Task: estimate the r²SCAN-D4//ωB97X-D3(BJ) result for the gas-phase ion-pair formation e⁻ + Et2O → CH3CH2OCH2⁺ + CH3⁻ + e⁻ (parent molecule: diethyl ether) (remark: not checked against measurements).
Answer: thermochemical threshold at 0 K 10.41 eV

Task: estimate the scalar-relativistic LDA result for the isolated neutral P–Ru diatomic system (lowest state found, E(AB) − E(A) − E(B)) (remark: not checked against measurements).
Answer: pair potential V(r) at r = 1.1 Å 56.98 eV, pair potential V(r) at r = 1.2 Å 32.93 eV, pair potential V(r) at r = 1.3 Å 17.98 eV, pair potential V(r) at r = 1.4 Å 8.548 eV, pair potential V(r) at r = 1.5 Å 2.566 eV and pair potential V(r) at r = 1.6 Å -1.163 eV